Calculated properties

formula, case, theory, remark, SD of E_form over sites (charge state -1) [eV]
O-site Cl dopant in a-InGaZnO4 (3 K/ps quench), "Fermi level at the conduction band minimum, against ½Cl2 and ½O2", DD-PBE0, "a learned potential made the glass; not checked against measurements; some of its traps are shallow in r2SCAN, and may ionise in a larger cell", 0.65